* Cl$_2$Ni$_3$O$_{10}$Se$_4$(1 1 $\bar{1}$) surface (C2/m, #12), Cl termination above Ni: r2SCAN+U outer atoms move out from slab middle (Cl) -0.05 Å